[r2SCAN on PBEsol geometries] cubic Al1 Ir1 (Pm-3m), randomly located oxygen interstitial defects (O_i), 6.1 for every 100 atomic sites of the perfect crystal (remark: a cell changed shape, which a film might not allow; not fully relaxed): density of states at the Fermi level = 0.21 states/(eV atom)
[r2SCAN-D4//PBE0-D3(BJ)] the gas-phase reaction TeMe(NiPr2) → TeMe + NiPr2 (remark: not checked against measurements; spin-orbit coupling is treated only roughly): bond dissociation enthalpy at 298 K = 143.0 kJ/mol
[r2SCAN + Landauer transport] the C49 ZrSi2(001) / 7 atomic planes of N-terminated rock-salt TiN(111) / C49 ZrSi2(001) junction, listed from the bottom up, matched at 4:15:4 surface cells, strained by up to 3.8%, each crystal's close-packed rows turned from the last one's by 5° then 5° (remark: this method missed its lab check on sharp joins of pure metals; an idealized interface; may not be converged; a lower structure may exist): specific resistance = 8.38 fΩ m², mean electron reflection probability = 76.1 %, Landauer conductance per area = 0.09073 ×10¹⁵ S/m²
[HSE06] wurtzite AlN, Ar interstitial (Arᵢ), using elemental reference phases for the atomic chemical potentials (remark: a lower state may be missing; not converged with the cell's size; not checked against measurements): formation energy with Fermi level in mid gap = 10.47 eV, most stable charge with Fermi level in mid gap = 0.00 e, formation energy with Fermi level at valence band top (charge +2) = 7.51 eV, formation energy with Fermi level at valence band top (charge +1) = 8.83 eV, formation energy with Fermi level at valence band top (charge 0) = 10.47 eV
[harmonic transition-state theory on RPBE//rev-vdW-DF2] loss of one F atom from adsorbed SiH₂F₂ to the surface, forming SiH₂F* and F*, on Si-terminated TaSi₂(10-12): log10 of the forward rate constant in s⁻¹ (200 °C) = 6.8, log10 of the forward rate constant in s⁻¹ (300 °C) = 7.8, log10 of the forward rate constant in s⁻¹ (400 °C) = 8.5, log10 of the backward rate constant in s⁻¹ (300 °C, per site at unit coverages) = 7.2, log10 of the reaction probability per collision from the gas (300 °C) = -8.4
[scalar-relativistic MP2] pair of neutral Br atoms in vacuum, lowest-lying state found, measured from the free-atom dissociation limit (remark: not checked against measurements): interaction energy (0.6 Å apart) = 1098.5 eV, interaction energy (0.7 Å apart) = 614.0 eV, interaction energy (0.8 Å apart) = 368.0 eV, interaction energy (0.9 Å apart) = 233.6 eV, interaction energy (1 Å apart) = 153.2 eV, interaction energy (1.1 Å apart) = 101.3 eV
[transition-state theory on rev-vdW-DF2//r2SCAN+rVV10] clean (0001) facet of Ru, (cyclopentadienyl)tris(dimethylamido)hafnium adsorbed on a full inhibitor layer of trichloro(propyl)silane (bound by Si(nPr)Cl3 → SiC3H7Cl* + 2 Cl*; 1.3 per nm²), in-plane cell area 1.57 nm², pressure of the gas 10 Pa (remark: not checked against measurements; with estimated vibrations): log10 of the equilibrium fractional coverage by the intact molecule, ignoring reactions (250 °C) = 0.0
[rev-vdW-DF2] the reaction NH3* + F* → NH2* + HF* on Mo(321) precovered with 7.2 F per nm², 1.11 nm² cell (remark: not checked against measurements; an adsorbed state may be short-lived): reaction energy (each species adsorbed separately) = 0.98 eV
[optB88-vdW//rev-vdW-DF2] reaction Mo(N(CH3)2)2* → Mo(CH3NCH2)(N(CH3)2)* + H* on Si-terminated tetragonal MoSi2(112) (remark: this method puts whole depositions too far uphill): reaction energy (each species adsorbed separately) = 0.11 eV
[HSE06 ΔSCF] (001)Si/SiO₂ structure (model no. 3), O atom (bonded to 2 Si at 1.59 to 1.65 Å with an angle of 164°; 1.6 Å from the defect's centre; 0.3 Å into the amorphous SiO2 from the interface) at a Si dangling bond (backed by two Si and one O) (charge +1; 1.0 Å into the Si from the interface) in a stack (remark: atoms' shifts narrowly missed their lab check; one small model of the interface): core-level O 1s binding-energy shift (relative to the mean line inside the amorphous SiO2 without the defect) = -0.07 eV
[r2SCAN-D4//ωB97X-D3(BJ)] the gas-phase silylation Ru(CH3)Cp(CO)2 + SiH4 → Ru(SiH3)Cp(CO)2 + CH4 (remark: not checked against measurements; part of the path wasn't followed, so the barrier may be higher): activation enthalpy at 298 K (from separated reactants, singlet path) = 131.2 kJ/mol
[r2SCAN+rVV10] a 6-atom W cluster on TiN(111), with a full layer of O in the places of the next N, and H on one O in three (remark: an idealized termination; this method missed its lab check; reactions weren't searched for, so a lower one may exist): energy of a form that breaks surface bonds, relative to the lowest intact form = -2.79 eV
[ωB97M-V/SMD//B3LYP-D4] third intermediate in the aqueous cleavage of the Si-N bond of Si(NH2)(OH)2-NH2 (a cluster model of silicon nitride) by acid hydrolysis with H3O⁺, 3 further explicit waters, etchant at 1 mol/L, associative path; at this point: adduct: Si-N Wiberg bond order (bond to the leaving group) = 0.44, intrinsic atomic orbital charge on the central Si = 1.85 e, intrinsic atomic orbital charge on the leaving N = -0.77 e
[CCSD(T)//ωB97X-D3(BJ)] reaction CH₂=NH(g) + e⁻ → HCNH(g) + H⁺(g) + 2e⁻, parent molecule: methanimine: thermochemical threshold energy at 0 K = 17.67 eV
[DD-RSH-CAM] zinc blende GaP, Fe substituting for Ga (Fe_Ga) (remark: this method missed its lab check): highest stable charge = 0.00 e, lowest stable charge = -1 e
[RPBE//rev-vdW-DF2] reaction Ti(C6H6)2* → Ti(C6H6)* + C6H6* on Si-terminated C54-TiSi2(111) precovered with 17.6 Si per nm², surface cell area 1.82 nm² (remark: the layer is metastable; DFT didn't follow the whole path): energy of the transition state relative to the gas-phase reactant = 0.77 eV